Simulation summary

Within r2SCAN+rVV10, PuAcN2I (space group P21/m) is found to have a ΔE_hull of 1 meV atom⁻¹, an energy of cohesion of 5.35 eV per atom, a density of 8.27 g cm⁻³ and a DFT+SOC formation energy of -1.648 eV per atom.
Within r2SCAN+rVV10, PdSe8Cl2 (space group Pbca) is found to have a ΔE_hull of 0.0 meV atom⁻¹, an energy of cohesion of 2.84 eV per atom and a density of 4.54 g cm⁻³.
PuSrBr6 (space group R-3) was studied in r2SCAN+rVV10, where its ΔE_hull equals 32 meV atom⁻¹, its energy of cohesion equals 3.68 eV per atom, its density equals 4.84 g cm⁻³ and its DFT+SOC formation energy equals -1.880 eV per atom.
Within r2SCAN+rVV10, Ac2Te2S (space group Cmc21) is found to have a ΔE_hull of 35 meV atom⁻¹, an energy of cohesion of 5.27 eV per atom, a density of 6.77 g cm⁻³ and a DFT+SOC formation energy of -2.106 eV per atom.